DFT results

amorphous In-Ga oxide (In:Ga = 1:5), O atom (neighbours Ga at 1.84 Å (which has 4 O), Ga at 1.85 Å (4 O), Ga at 1.97 Å (5 O)), defect-free, quenched sample 1, 1 eV broadening, energy scale calibrated to ZnO's measured peak by r2SCAN with half a core hole (remark: not checked against measurements; a learned potential made the glass) → cross section at the 1st of 2 maxima in the O K-edge NEXAFS spectrum 1.32 Mb, σ_peak (O K-edge, 2nd of 2 peaks) 0.87 Mb
clean Mo(110) surface, Hf atom (in C14H20HfO; bonded to O, H and 7 C, and to Mo of the surface) of reacted Hf(MeCp)2Me(OMe) (rearranged), coverage = 0.65/nm2 by r2SCAN+rVV10 (remark: other products may be lower) → Hf–O bond length 1.92 Å, Hf–H bond length 2.21 Å, min. Hf-C bond distance 2.29 Å, longest Hf–C bond length 2.84 Å, d(Hf–Mo_surf) 2.91 Å, Δz above the uppermost heavy atom of the adsorbate-free surface 2.7 Å